Calculated properties

r2SCAN+D4 gives As2Te2Se [R-3m, rhombohedral] a volume of 26.8 Å³ per atom. DFT-r2SCAN predicts that Cs2LiVO4 [Cmc21, orthorhombic] has an electronic permittivity by r2SCAN of 2.95. DFT-r2SCAN gives LaAlF6 [R-3m, rhombohedral] a density of 5.04 g/cm³, an energy above competing phases of 42 meV/atom and a cohesive energy of 5.75 eV/atom. DFT-r2SCAN predicts that Ti4Ta5O [Immm, orthorhombic] has a formation energy of -0.54 eV per atom.